Calculations on orthorhombic Sc5Sb4Te (Immm) with r²SCAN+rVV10 yield an unscreened plasma energy of the conduction electrons of 3.09 eV, a lowest of the three principal unscreened plasma energies of 2.90 eV, a ħω of the lowest plasmon of 15.94 eV, a solar absorptance of an opaque sample of 58 %, a visible light transmittance of a 10 nm film of 30 % and a width of the hyperbolic frequency range of 0.00 eV.
Calculations on tetragonal Mg4NiGa (I4/mcm) with r2SCAN yield an unscreened plasma energy of the conduction electrons of 5.58 eV, a lowest of the three principal unscreened plasma energies of 5.19 eV, a ħω of the lowest plasmon of 12.44 eV, a plasmonic quality factor −ε_1/ε_2 at 633 nm of 0.82, a solar absorptance of an opaque sample of 27 % and a visible light transmittance of a 10 nm film of 23 %.
With r²SCAN+rVV10, we obtain for orthorhombic IrBi2 (Pnnm) an unscreened plasma energy of the conduction electrons of 4.04 eV, a lowest of the three principal unscreened plasma energies of 3.45 eV, a ħω of the lowest plasmon of 17.53 eV, a solar absorptance of an opaque sample of 48 %, a visible light transmittance of a 10 nm film of 20 % and a width of the hyperbolic frequency range of 0.00 eV.
With r2SCAN, we obtain for monoclinic Zn2GaAl8 (C2/m) an unscreened plasma energy of the conduction electrons of 10.63 eV, a lowest of the three principal unscreened plasma energies of 10.25 eV, a ħω of the lowest plasmon of 15.42 eV, a plasmonic quality factor −ε_1/ε_2 at 633 nm of 1.2, a solar absorptance of an opaque sample of 10 % and a visible light transmittance of a 10 nm film of 7 %.